Calculated properties

Compound	Symmetry	Case	Theory	Remark	Result
Dy₂O₃	Ia3̄	calcium replacing dysprosium, on the 8a site with 6 O neighbours at a mean 2.28 Å	r²SCAN	-	net atomic charge of Ca from Bader analysis, defect charge state -1 1.57 e
a-InGaZnO₄ model prepared by cooling at 270 K/ps	-	O atom (neighbours Ga at 1.86 Å (which has 5 O), In at 2.16 Å (6 O), In at 2.22 Å (5 O); 2.62 Å from the defect) at interstitial H (charge -1; as H on metal; nearest metals Zn at 1.6 Å, In at 2.1 Å, Ga at 2.3 Å, Ga at 2.9 Å and Ga at 3.0 Å)	HSE06 on r2SCAN geometries	such values missed their lab check; a learned potential made the glass; usually not the lowest form at this charge	¹⁷O quadrupole coupling C_Q (eQV_zz/h) 5.13 MHz; electric field gradient asymmetry parameter 0.63
an extra Sb atom in amorphous SiO2	-	charge 0, mean over cells	HSE06 on r2SCAN geometries	not checked against measurements; a learned potential made the glass	overall barrier to travel 10 Å from the most stable position 1.73 eV
HI on Mo(110) with 6.2 preadsorbed I atoms per nm²	-	1.12 nm² cell	RPBE//rev-vdW-DF2	the same calculation in rev-vdW-DF2 missed its lab check on clean surfaces	Ead (negative = bound) 0.63 eV
the reaction SiCl2CH3* → CH3* + SiCl2* on Si-terminated Mo3Si(110)	-	-	harmonic transition-state theory on RPBE//rev-vdW-DF2	-	200 °C forward rate constant, log10(k/s⁻¹) 0.8; 300 °C forward rate constant, log10(k/s⁻¹) 2.8; 400 °C forward rate constant, log10(k/s⁻¹) 4.3; 300 °C reverse rate constant per site at unit coverages, log10(k/s⁻¹) 4.0
[Co(C₂H₃N)(H₂O)₅]²⁺ dissolved in water	-	octahedral, quartet, ligand bound by 1 N; ligand, in any protonation state: acetonitrile	ωB97M-V/SMD//B3LYP-D4 with no outer waters	-	WBI between Co and the ligand's donor N 0.21; lowest Co–OH2 Wiberg bond index 0.15; largest Wiberg index between cobalt and any aqua ligand 0.16
ZrHfO₄	Pc	gallium replacing hafnium, polar orthorhombic phase, Hf and Zr in alternate (001) planes, charge 0, spin 1/2, about C1 symmetry, nucleus: Hf with 7 O at 2.03 to 2.28 Å, 4.7 Å from the atom with the most spin	DD-PBE0 on HSE06 geometries	a lower, rearranged state exists; the isotropic part lacks core polarization	¹⁷⁷Hf Fermi contact hyperfine interaction 2.58 MHz; axial part (A∥ − A_iso)/2 of the ¹⁷⁷Hf hyperfine tensor 0.92 MHz
heavily nitrogen-doped 3C-SiC (F-43m) with 1.56% carbon-site substitution (7.6×10²⁰ cm⁻³)	-	periodic array of neutral dopants, at the undoped r2SCAN lattice, no spin-orbit coupling	HSE06 on r2SCAN geometries	not checked against measurements	no. of mobile electrons per dopant atom 1; calculated band gap Eg of the undoped host 2.223 eV
NiSi2	Fm-3m	Ni vacancy	r²SCAN	-	relaxation volume in a 96-site supercell -5.8 Å³
Si₂N₂O (amorphous)	-	one H2O molecule, at one cell's bottleneck, in a ring of 7 Si, 6 N and 1 O atoms, centred 0.96 Å from the nearest atom of the undisturbed glass, closest contact H to O 1.38 Å, at the transition state	r2SCAN+rVV10	a learned potential made the glass; for the intact gas, which may also react with the glass	net charge of the molecule from Bader analysis -0.09 e; r_max (longest bond in the molecule) 1.017 Å; maximum atomic displacement of the glass 1.27 Å; strain energy E_strain of the host glass 3.13 eV
BAs	F4̄3m	1/2[11̄0](111) slip, in the shuffle set, with 2×10²⁰ free electrons per cm³	HSE06 on r2SCAN geometries	not checked against measurements	γus (normal and lateral relaxation) 3050 mJ/m²
CaAl₂	Fd3̄m	aluminum self-interstitial, in an open site, not as a dumbbell, lowest such form found	r²SCAN	-	relaxation volume in a 96-site supercell 52.3 Å³